Calculated properties

Calculations on an In atom (with a share of the trapped electrons; neighbours O at 2.16, 2.22, 2.23 and 2.34 Å; nearest metal Zn at 2.61 Å; 1.88 Å from the defect) at an O vacancy holding one H (charge -1; as H on metal; the missing O was bonded to 2 In and 1 Ga; nearest metals Zn at 1.5 Å, In at 1.9 Å, Zn at 2.1 Å, Zn at 2.6 Å and Ga at 3.0 Å) in a-InGaZnO4 model prepared by cooling at 270 K/ps with r2SCAN meta-GGA (remark: not checked against measurements; a learned potential made the glass; metals trap two of the electrons, and in HSE06 such forms are almost never as stable as charge +1; includes a lasting rearrangement of the glass; without the cell's charged background, about 0.2 eV higher per unit of positive charge; with the core hole its sign may differ) yield an initial-state In 1s core-level binding energy shift relative to the In average in the defect-free film of 0.40 eV and an initial-state In 1s core-level shift (CLS) from the same atom's binding energy in the pristine structure of 0.34 eV.

Calculations on an In atom (bonded to 7 O; to 6 O without the defect; 2.89 Å from the defect) at interstitial H (charge -1; as a hydroxyl; nearest metals Ga at 2.7 Å, Zn at 2.7 Å, In at 2.9 Å, In at 2.9 Å and In at 3.1 Å) in amorphous InGaZnO_x (In/Ga/Zn molar ratio 2/2/1) with r2SCAN meta-GGA (remark: not checked against measurements; a learned potential made the glass; metals trap two of the electrons, and in HSE06 such forms are almost never as stable as charge +1; without the cell's charged background, about 0.2 eV higher per unit of positive charge; with the core hole its sign may differ) yield an initial-state In 1s core-level binding energy shift relative to the In average in the defect-free film of 0.03 eV and an initial-state In 1s core-level shift (CLS) from the same atom's binding energy in the pristine structure of -0.09 eV.

Calculations on an In atom (bonded to 6 O; 3.94 Å from the defect) at an O vacancy holding one H (charge +1; as H on metal; the missing O was bonded to 1 In, 1 Ga and 1 Zn; nearest metals Zn at 1.8 Å, Ga at 2.0 Å, In at 2.7 Å, Zn at 3.3 Å and Zn at 3.4 Å) in amorphous InGaZnO_x (In/Ga/Zn molar ratio 5/1/6) with r2SCAN meta-GGA (remark: not checked against measurements; a learned potential made the glass; without the cell's charged background, about 0.2 eV higher per unit of positive charge; with the core hole its sign may differ) yield an initial-state In 1s core-level binding energy shift relative to the In average in the defect-free film of -0.54 eV and an initial-state In 1s core-level shift (CLS) from the same atom's binding energy in the pristine structure of -0.19 eV.

Calculations on an In atom (with a share of the trapped electrons; neighbours O at 2.06, 2.20, 2.25 and 2.38 Å; nearest metal In at 2.92 Å; 1.62 Å from the defect) at an O vacancy holding one H (charge -1; as H on metal; the missing O was bonded to 3 In and 1 Ga; nearest metals In at 1.6 Å, In at 1.7 Å, In at 2.5 Å, In at 3.3 Å and In at 3.4 Å) in amorphous InGaZnO_x (In/Ga/Zn molar ratio 4/1/1) with r2SCAN meta-GGA (remark: not checked against measurements; a learned potential made the glass; it may ionize in a larger cell; metals trap two of the electrons, and in HSE06 such forms are almost never as stable as charge +1; without the cell's charged background, about 0.2 eV higher per unit of positive charge; with the core hole its sign may differ) yield an initial-state In 1s core-level binding energy shift relative to the In average in the defect-free film of -0.12 eV and an initial-state In 1s core-level shift (CLS) from the same atom's binding energy in the pristine structure of -0.12 eV.

Calculations on an In atom (bonded to 5 O; to 6 O without the defect; 2.62 Å from the defect) at an O vacancy holding one H (charge +1; as H on metal; the missing O was bonded to 4 In; nearest metals In at 1.8 Å, In at 2.6 Å, In at 2.6 Å, In at 3.6 Å and In at 3.6 Å) in amorphous In2O3 with r2SCAN meta-GGA (remark: not checked against measurements; a learned potential made the glass; includes a lasting rearrangement of the glass; without the cell's charged background, about 0.2 eV higher per unit of positive charge; with the core hole its sign may differ) yield an initial-state In 1s core-level binding energy shift relative to the In average in the defect-free film of 0.19 eV and an initial-state In 1s core-level shift (CLS) from the same atom's binding energy in the pristine structure of 0.17 eV.

Calculations on an In atom (bonded to 5 O; 3.69 Å from the defect) at interstitial H (charge -1; as H on metal; nearest metals Zn at 1.6 Å, In at 2.1 Å, In at 3.1 Å, In at 3.6 Å and Zn at 3.6 Å) in amorphous In-Zn-O with In:Zn = 2:1 with r2SCAN meta-GGA (remark: not checked against measurements; a learned potential made the glass; usually not the lowest form at this charge; without the cell's charged background, about 0.2 eV higher per unit of positive charge; with the core hole its sign may differ) yield an initial-state In 1s core-level binding energy shift relative to the In average in the defect-free film of 0.12 eV and an initial-state In 1s core-level shift (CLS) from the same atom's binding energy in the pristine structure of -0.19 eV.

Calculations on an In atom (neighbours O at 2.00, 2.03, 2.09 and 2.12 Å; nearest metal In at 3.16 Å; 2.61 Å from the defect) at an O vacancy (charge +2; the missing O was bonded to 3 In and 1 Zn; nearest metals In at 2.4 Å, Zn at 2.5 Å, In at 2.6 Å, In at 2.6 Å and In at 3.4 Å) in amorphous In-Ga-Zn oxide (In:Ga:Zn = 2:1:1) with r2SCAN meta-GGA (remark: not checked against measurements; a learned potential made the glass; without the cell's charged background, about 0.2 eV higher per unit of positive charge; with the core hole its sign may differ) yield an initial-state In 1s core-level binding energy shift relative to the In average in the defect-free film of 0.71 eV and an initial-state In 1s core-level shift (CLS) from the same atom's binding energy in the pristine structure of 0.44 eV.

With r2SCAN meta-GGA, we obtain for an In atom (bonded to 4 O and 2 H; to 5 O without the defect; 1.89 Å from the defect) at an O vacancy holding two H (charge 0; as two H on metals; the missing O was bonded to 3 In; nearest metals In at 1.9 Å, In at 2.2 Å, In at 2.3 Å, Zn at 2.9 Å and Zn at 3.2 Å) in amorphous InGaZnO_x (In/Ga/Zn molar ratio 4/2/3) (remark: not checked against measurements; a learned potential made the glass; with the core hole its sign may differ) an initial-state In 1s core-level binding energy shift relative to the In average in the defect-free film of 0.78 eV and an initial-state In 1s core-level shift (CLS) from the same atom's binding energy in the pristine structure of 0.38 eV.

Calculations on an In atom (bonded to 6 O; 2.89 Å from the defect) at interstitial H (charge +1; as a hydroxyl; nearest metals In at 2.5 Å, In at 2.7 Å, Ga at 2.7 Å, In at 2.8 Å and In at 2.9 Å) in amorphous InGaZnO_x (In/Ga/Zn molar ratio 10/1/1) with r2SCAN meta-GGA (remark: not checked against measurements; a learned potential made the glass; includes a lasting rearrangement of the glass; without the cell's charged background, about 0.2 eV higher per unit of positive charge; with the core hole its sign may differ) yield an initial-state In 1s core-level binding energy shift relative to the In average in the defect-free film of 0.04 eV and an initial-state In 1s core-level shift (CLS) from the same atom's binding energy in the pristine structure of 0.34 eV.

With r2SCAN meta-GGA, we obtain for an In atom (with a share of the trapped electrons; neighbours O at 2.11, 2.16, 2.25, 2.34 and 2.62 Å; nearest metal In at 2.98 Å; 2.4 Å from the defect) at an O vacancy (charge 0; the missing O was bonded to 4 In; nearest metals In at 2.0 Å, In at 2.1 Å, In at 2.3 Å, In at 2.4 Å and In at 3.5 Å) in amorphous In-Zn oxide (In:Zn = 5:1) (remark: not checked against measurements; a learned potential made the glass; it may ionize in a larger cell; with the core hole its sign may differ) an initial-state In 1s core-level binding energy shift relative to the In average in the defect-free film of 0.30 eV and an initial-state In 1s core-level shift (CLS) from the same atom's binding energy in the pristine structure of 0.44 eV.

With r2SCAN meta-GGA, we obtain for an In atom (bonded to 7 O; 3.87 Å from the defect) at an O vacancy holding two H (charge 0; as two H on metals; the missing O was bonded to 1 In and 2 Ga; nearest metals Ga at 1.8 Å, In at 2.2 Å, Ga at 2.5 Å, Ga at 2.9 Å and Ga at 3.5 Å) in amorphous In-Ga-O with In:Ga = 3:1 (remark: not checked against measurements; a learned potential made the glass; with the core hole its sign may differ) an initial-state In 1s core-level binding energy shift relative to the In average in the defect-free film of -0.32 eV and an initial-state In 1s core-level shift (CLS) from the same atom's binding energy in the pristine structure of -0.08 eV.

With r2SCAN meta-GGA, we obtain for an In atom (bonded to 6 O; 3.08 Å from the defect) at an O vacancy holding two H (charge 0; as two H on metals; the missing O was bonded to 1 In and 3 Zn; nearest metals Zn at 1.8 Å, In at 2.1 Å, Zn at 2.1 Å, Zn at 2.6 Å and Zn at 3.5 Å) in amorphous InGaZnO_x (In/Ga/Zn molar ratio 1/1/2) (remark: not checked against measurements; a learned potential made the glass; with the core hole its sign may differ) an initial-state In 1s core-level binding energy shift relative to the In average in the defect-free film of 0.09 eV and an initial-state In 1s core-level shift (CLS) from the same atom's binding energy in the pristine structure of 0.09 eV.

Calculations on an In atom (bonded to 6 O; 2.63 Å from the defect) at interstitial H (charge +1; as a hydroxyl; nearest metals In at 2.5 Å, In at 2.6 Å, Ga at 2.6 Å, In at 2.6 Å and In at 2.7 Å) in amorphous In-Ga-O with In:Ga = 2:1 with r2SCAN meta-GGA (remark: not checked against measurements; a learned potential made the glass; without the cell's charged background, about 0.2 eV higher per unit of positive charge; with the core hole its sign may differ) yield an initial-state In 1s core-level binding energy shift relative to the In average in the defect-free film of 0.39 eV and an initial-state In 1s core-level shift (CLS) from the same atom's binding energy in the pristine structure of 0.36 eV.

Calculations on an In atom (bonded to 5 O and 1 H; to 6 O without the defect; 2.12 Å from the defect) at an O vacancy holding one H (charge +1; as H on metal; the missing O was bonded to 2 In and 1 Zn; nearest metals Zn at 1.9 Å, In at 1.9 Å, In at 2.1 Å, Zn at 3.4 Å and Zn at 3.5 Å) in amorphous In-Zn oxide (In:Zn = 1:1) with r2SCAN meta-GGA (remark: not checked against measurements; a learned potential made the glass; without the cell's charged background, about 0.2 eV higher per unit of positive charge; with the core hole its sign may differ) yield an initial-state In 1s core-level binding energy shift relative to the In average in the defect-free film of 0.54 eV and an initial-state In 1s core-level shift (CLS) from the same atom's binding energy in the pristine structure of 0.73 eV.

Calculations on an In atom (bonded to 6 O; 3.35 Å from the defect) at an O vacancy (charge 0; the missing O was bonded to 2 In and 2 Ga; nearest metals In at 2.0 Å, In at 2.0 Å, Ga at 2.1 Å, Ga at 2.5 Å and Ga at 3.1 Å) in amorphous In-Ga-O with In:Ga = 1:5 with r2SCAN meta-GGA (remark: not checked against measurements; a learned potential made the glass; with the core hole its sign may differ) yield an initial-state In 1s core-level binding energy shift relative to the In average in the defect-free film of -0.04 eV and an initial-state In 1s core-level shift (CLS) from the same atom's binding energy in the pristine structure of -0.10 eV.

Calculations on an In atom (bonded to 5 O; 3.85 Å from the defect) at interstitial H (charge -1; as H on metal; nearest metals Zn at 1.7 Å, In at 1.9 Å, In at 2.8 Å, Zn at 3.0 Å and Zn at 3.2 Å) in amorphous InGaZnO_x (In/Ga/Zn molar ratio 3/1/2) with r2SCAN meta-GGA (remark: not checked against measurements; a learned potential made the glass; usually not the lowest form at this charge; includes a lasting rearrangement of the glass; without the cell's charged background, about 0.2 eV higher per unit of positive charge; with the core hole its sign may differ) yield an initial-state In 1s core-level binding energy shift relative to the In average in the defect-free film of 0.35 eV and an initial-state In 1s core-level shift (CLS) from the same atom's binding energy in the pristine structure of 0.03 eV.

Calculations on an In atom (bonded to 5 O; 2.57 Å from the defect) at interstitial H (charge +1; as a hydroxyl; nearest metals Ga at 2.4 Å, In at 2.6 Å, In at 2.6 Å, Zn at 2.7 Å and Zn at 2.9 Å) in amorphous InGaZnO_x (In/Ga/Zn molar ratio 1/3/6) with r2SCAN meta-GGA (remark: not checked against measurements; a learned potential made the glass; without the cell's charged background, about 0.2 eV higher per unit of positive charge; with the core hole its sign may differ) yield an initial-state In 1s core-level binding energy shift relative to the In average in the defect-free film of 0.19 eV and an initial-state In 1s core-level shift (CLS) from the same atom's binding energy in the pristine structure of 0.41 eV.

With r2SCAN meta-GGA, we obtain for an In atom (with a share of the trapped electrons; neighbours O at 2.10, 2.10, 2.11 and 2.11 Å; nearest metal Zn at 2.95 Å; 2.48 Å from the defect) at an O vacancy (charge 0; the missing O was bonded to 2 In and 2 Zn; nearest metals In at 1.7 Å, Zn at 2.3 Å, In at 2.5 Å, Zn at 2.6 Å and Zn at 3.1 Å) in amorphous In-Zn-O with In:Zn = 1:3 (remark: not checked against measurements; a learned potential made the glass; it may ionize in a larger cell; includes a lasting rearrangement of the glass; with the core hole its sign may differ) an initial-state In 1s core-level binding energy shift relative to the In average in the defect-free film of 0.43 eV and an initial-state In 1s core-level shift (CLS) from the same atom's binding energy in the pristine structure of 0.57 eV.

Calculations on an In atom (with a share of the trapped electrons; neighbours O at 2.16, 2.24 and 2.33 Å; nearest metal Zn at 2.65 Å; 4.11 Å from the defect) at an O vacancy holding one H (charge -1; as H on metal; the missing O was bonded to 1 Ga and 3 Zn; nearest metals Ga at 1.7 Å, Zn at 2.0 Å, Zn at 2.5 Å, Zn at 2.6 Å and Zn at 3.3 Å) in amorphous InGaZnO_x (In/Ga/Zn molar ratio 1/1/4) with r2SCAN meta-GGA (remark: not checked against measurements; a learned potential made the glass; it may ionize in a larger cell; metals trap two of the electrons, and in HSE06 such forms are almost never as stable as charge +1; includes a lasting rearrangement of the glass; without the cell's charged background, about 0.2 eV higher per unit of positive charge; with the core hole its sign may differ) yield an initial-state In 1s core-level binding energy shift relative to the In average in the defect-free film of 0.23 eV and an initial-state In 1s core-level shift (CLS) from the same atom's binding energy in the pristine structure of 0.24 eV.

Calculations on an In atom (bonded to 5 O; 2.67 Å from the defect) at interstitial H (charge +1; as a hydroxyl; nearest metals Ga at 2.4 Å, In at 2.7 Å, In at 2.7 Å, Ga at 3.0 Å and Zn at 3.3 Å) in amorphous InGaZnO_x (In/Ga/Zn molar ratio 1/3/2) with r2SCAN meta-GGA (remark: not checked against measurements; a learned potential made the glass; without the cell's charged background, about 0.2 eV higher per unit of positive charge; with the core hole its sign may differ) yield an initial-state In 1s core-level binding energy shift relative to the In average in the defect-free film of 0.18 eV and an initial-state In 1s core-level shift (CLS) from the same atom's binding energy in the pristine structure of 0.38 eV.

With r2SCAN meta-GGA, we obtain for an In atom (with a share of the trapped electrons; neighbours O at 2.12, 2.34, 2.34, 2.40 and 2.43 Å; nearest metal In at 2.93 Å; 4.24 Å from the defect) at interstitial H (charge -1; as a hydroxyl; nearest metals Ga at 2.5 Å, In at 2.6 Å, Ga at 2.8 Å, In at 3.2 Å and In at 3.3 Å) in amorphous In-Ga-O with In:Ga = 1:1 (remark: not checked against measurements; a learned potential made the glass; metals trap two of the electrons, and in HSE06 such forms are almost never as stable as charge +1; without the cell's charged background, about 0.2 eV higher per unit of positive charge; with the core hole its sign may differ) an initial-state In 1s core-level binding energy shift relative to the In average in the defect-free film of 0.27 eV and an initial-state In 1s core-level shift (CLS) from the same atom's binding energy in the pristine structure of 0.16 eV.